Simulation summary

At the HISS level, a near-interface Si dangling bond with three O back-bonds at SiO2/Si(001) (3.1 Å into the amorphous SiO2 from interface 1, total charge 0, reaction: Si-F + H2O → Si-OH + HF) (remark: one path at one site in one model; not checked against measurements) shows an energy of the initial state relative to the neutral passivated site alone and H2O in the gas of -0.21 eV, an energy of the transition state relative to the neutral passivated site alone and H2O in the gas of 1.31 eV and an energy of the final state relative to the neutral passivated site alone and H2O in the gas of 0.20 eV.